Computed values

When Sb2Te2Se (Immm) is calculated with DFT (LDA), the shear modulus (Hill average) is 17.95 GPa, the Young's modulus (Hill average) is 47.30 GPa, the Poisson's ratio (Hill average) is 0.318, the longitudinal speed of sound in a polycrystal is 3.245 km/s, the transverse speed of sound in a polycrystal is 1.678 km/s and the elastic Debye temperature is 179.8 K.

We ran PET-OMat-S (machine-learned potential) on MgZrRhCu intermetallic (F-43m) and found that its shear modulus (Hill average) is 35.77 GPa, its Young's modulus (Hill average) is 97.48 GPa, its elastic constant C11 is 148.0 GPa, its elastic constant C12 is 103.5 GPa, its elastic constant C44 is 49.22 GPa and its Poisson's ratio (Hill average) is 0.363.

We ran EAM (force field) on Ti2W7 intermetallic (P-3m1) and found that its shear modulus (Hill average) is 123.9 GPa, its Young's modulus (Hill average) is 316.7 GPa, its elastic constant C11 is 413.5 GPa, its elastic constant C12 is 157.3 GPa, its elastic constant C13 is 144.1 GPa and its elastic constant C33 is 420.0 GPa.

We ran PET-MAD-S 1.6 (machine-learned potential) on WNb2Mo3 (Amm2) and found that its shear modulus (Hill average) is 72.34 GPa, its Young's modulus (Hill average) is 189.1 GPa, its Poisson's ratio (Hill average) is 0.307, its longitudinal speed of sound in a polycrystal is 4.853 km/s, its transverse speed of sound in a polycrystal is 2.561 km/s and its elastic Debye temperature is 334.8 K.

When ordered Si0.5Sn0.5 (Pnnm) is calculated with PET-OMAD-S (machine-learned potential), the shear modulus (Hill average) is 28.88 GPa, the Young's modulus (Hill average) is 74.27 GPa, the Poisson's ratio (Hill average) is 0.286, the Vickers hardness (empirical estimate) is 4.360 GPa, the longitudinal speed of sound in a polycrystal is 4.598 km/s and the transverse speed of sound in a polycrystal is 2.517 km/s.

We ran MACE-MPA-0 (machine-learned potential) on ZnPdCuSn intermetallic (I-4m2) and found that its shear modulus (Hill average) is 22.64 GPa, its Young's modulus (Hill average) is 63.33 GPa, its elastic constant C11 is 127.6 GPa, its elastic constant C12 is 108.0 GPa, its elastic constant C13 is 80.83 GPa and its elastic constant C33 is 143.2 GPa.

We ran PET-OMAD-S (machine-learned potential) on Cs2GaCl5 (I4mm) and found that its shear modulus (Hill average) is 4.97 GPa, its Young's modulus (Hill average) is 12.94 GPa, its elastic constant C11 is 15.75 GPa, its elastic constant C12 is 6.65 GPa, its elastic constant C13 is 9.03 GPa and its elastic constant C33 is 17.31 GPa.

We ran PET-OMAD-S (machine-learned potential) on Al1 As4 B1 Ga1 In1 (Pm) and found that its shear modulus (Hill average) is 36.26 GPa, its Young's modulus (Hill average) is 92.74 GPa, its Poisson's ratio (Hill average) is 0.279, its Vickers hardness (empirical estimate) is 5.475 GPa, its longitudinal speed of sound in a polycrystal is 4.853 km/s and its transverse speed of sound in a polycrystal is 2.688 km/s.

We ran PET-OMat-S (machine-learned potential) on lithium barium calcium arsenide (Li2BaCaAs2) (P-3m1) and found that its shear modulus (Hill average) is 29.40 GPa, its Young's modulus (Hill average) is 70.93 GPa, its elastic constant C11 is 84.88 GPa, its elastic constant C12 is 18.97 GPa, its elastic constant C13 is 23.51 GPa and its elastic constant C33 is 62.95 GPa.

We ran MACE-MPA-0 (machine-learned potential) on In3Al2P3Sb2 (Imm2) and found that its shear modulus (Hill average) is 26.27 GPa, its Young's modulus (Hill average) is 69.11 GPa, its highest zone-centre vibration of the computed cell is 397.1 cm⁻¹, its Poisson's ratio (Hill average) is 0.316, its Vickers hardness (empirical estimate) is 3.967 GPa and its longitudinal speed of sound in a polycrystal is 4.650 km/s.

We ran SevenNet-l3i5 (machine-learned potential) on vanadium silicide (V2Si) (I4/mcm) and found that its shear modulus (Hill average) is 78.21 GPa, its Young's modulus (Hill average) is 207.4 GPa, its elastic constant C11 is 272.1 GPa, its elastic constant C12 is 149.5 GPa, its elastic constant C13 is 156.7 GPa and its elastic constant C33 is 324.1 GPa.

When Hf1 Pt3 S6 Se2 (P3m1) is calculated with MACE-MPA-0+D3(BJ) (machine-learned potential), the shear modulus (Hill average) is 23.81 GPa, the Young's modulus (Hill average) is 61.02 GPa, the elastic constant C11 is 151.3 GPa, the elastic constant C12 is 54.28 GPa, the elastic constant C13 is 31.99 GPa and the elastic constant C33 is 29.84 GPa.

When HfTaAg intermetallic (P4/nmm) is calculated with PET-OMAD-S (machine-learned potential), the shear modulus (Hill average) is 51.18 GPa, the Young's modulus (Hill average) is 136.2 GPa, the elastic constant C11 is 170.7 GPa, the elastic constant C12 is 119.0 GPa, the elastic constant C13 is 110.2 GPa and the elastic constant C33 is 188.3 GPa.

When Cd7 S4 Se1 Te2 (Imm2) is calculated with PET-MAD-S 1.6 (machine-learned potential), the shear modulus (Hill average) is 14.31 GPa, the Young's modulus (Hill average) is 39.22 GPa, the highest zone-centre vibration of the computed cell is 283.5 cm⁻¹, the energy of mixing from Cd7S4Se3 and Cd7S4Te3 in the Imm2 structure is 0.303 meV/atom, the Poisson's ratio (Hill average) is 0.370 and the longitudinal speed of sound in a polycrystal is 3.645 km/s.

When sodium lithium barium phosphide (Na2Li2BaP2) (R-3m) is calculated with PET-OMAD-S (machine-learned potential), the shear modulus (Hill average) is 25.60 GPa, the Young's modulus (Hill average) is 61.46 GPa, the elastic constant C11 is 75.66 GPa, the elastic constant C12 is 18.87 GPa, the elastic constant C13 is 16.15 GPa and the elastic constant C33 is 57.16 GPa.

We ran DFT-PBEsol on Cd1 Mg1 Pb1 Sn1 Te4 (P2/m) and found that its shear modulus (Hill average) is 22.09 GPa, its Young's modulus (Hill average) is 57.62 GPa, its highest zone-centre vibration of the computed cell is 178.4 cm⁻¹, its energy of mixing from Pb2CdSnTe4 and Mg2CdSnTe4 in the P2/m structure is 6.898 meV/atom, its Poisson's ratio (Hill average) is 0.304 and its longitudinal speed of sound in a polycrystal is 3.381 km/s.